Calculated properties

- In2Ga2Se3Te [#156], arsenic substituting for selenium (site 1 of 3), 1 of 12 replaced: PBE+D3(BJ) substitution energy E_sub 1.44 eV
- Ti3SeS2 [#8], zirconium substituting for titanium (next to 3 S and 3 Se), 1 of 18 replaced: MACE-MPA-0 (machine-learned potential) substitution energy E_sub -0.06 eV
- TaWTe4 [#187], antimony substituting for tungsten, 1 of 4 replaced: PET-MAD-S 1.6 (machine-learned potential) (remark: doubtful: it includes the strain energy of another functional's geometry) substitution energy E_sub 2.13 eV
- C15 HfNi2 [Fd-3m], Pd substituting for Ni, 1 in 16: PBE substitution energy E_sub -0.01 eV
- ordered Ga0.75Al0.25N [#6], lead substituting for aluminum, 1 of 4 replaced: LDA (remark: doubtful: it includes the strain energy of another functional's geometry) substitution energy E_sub 6.43 eV
- A15 Zr3Sn [Pm-3n], Sb substituting for Sn, 1 in 8: PBEsol substitution energy E_sub -0.20 eV
- TaW2Mo2N5 [#187], niobium substituting for tungsten, 1 of 8 replaced: MACE-MPA-0 (machine-learned potential) substitution energy E_sub -1.48 eV
- Zr4Pd2O [Fd-3m], C substituting for O, 1 in 4: SevenNet-l3i5 (machine-learned potential) substitution energy E_sub 3.85 eV
- Zr3Si3N8 [#146], oxygen substituting for nitrogen (next to 3 Si), 1 of 16 replaced: PBEsol substitution energy E_sub -0.45 eV
- W2MoSi6 [#71], arsenic substituting for silicon (next to 1 Mo, 5 Si and 4 W), 1 of 18 replaced: PBE substitution energy E_sub 1.26 eV
- 1T-platinum diselenide [#164], iodine substituting for selenium, 1 of 18 replaced: LDA (remark: doubtful: it includes the strain energy of another functional's geometry) substitution energy E_sub 0.56 eV
- hexagonal close-packed aluminum, substitutional manganese, 1 of 48 replaced: SevenNet-0 (machine-learned potential) substitution energy E_sub -0.89 eV
- Ti2CSn MAX phase, lead substituting for tin, 1 of 8 replaced: PBE substitution energy E_sub 0.67 eV
- alpha-Ta2C [P-3m1], W substituting for Ta, 1 in 18: PBE (remark: doubtful: it includes the strain energy of another functional's geometry) substitution energy E_sub 0.80 eV
- ScPb2TaO6 [#38], antimony substituting for lead, 1 of 6 replaced: SevenNet-l3i5 (machine-learned potential) substitution energy E_sub 0.66 eV
- trigonal selenium [#152], substitutional bromine, 1 of 27 replaced: PBEsol+D3 (remark: doubtful: it includes the strain energy of another functional's geometry) substitution energy E_sub 0.28 eV
- Mg2ZnO3 [#71], nitrogen substituting for oxygen (site 1 of 2), 1 of 15 replaced: SevenNet-0+D3(BJ) (machine-learned potential) substitution energy E_sub 4.50 eV
- perovskite Ti3AlC, lanthanum substituting for titanium, 1 of 24 replaced: r²SCAN (remark: doubtful: it includes the strain energy of another functional's geometry) substitution energy E_sub 3.52 eV
- beta-Si3N4 [P63/m], O substituting for N (site 1 of 2), 1 in 16: PBEsol (remark: doubtful: it includes the strain energy of another functional's geometry) substitution energy E_sub 1.18 eV
- Cd3ZnTe4 [P-43m], Ga substituting for Zn, 1 in 4: r²SCAN substitution energy E_sub 1.09 eV
- phase III potassium nitrate, barium substituting for potassium, 1 of 7 replaced: PBE+D3 (remark: doubtful: it includes the strain energy of another functional's geometry) substitution energy E_sub -0.95 eV
- Cr3Si-type Nb3Pt, palladium substituting for platinum, 1 of 8 replaced: SevenNet-l3i5 (machine-learned potential) substitution energy E_sub 0.90 eV
- malayaite (CaSnSiO5), gallium substituting for silicon, 1 of 4 replaced: PBEsol substitution energy E_sub 5.48 eV
- In6Ga2PAs7 [#6], tellurium substituting for arsenic (site 2 of 7), 1 of 14 replaced: PET-OMat-S (machine-learned potential) substitution energy E_sub -0.04 eV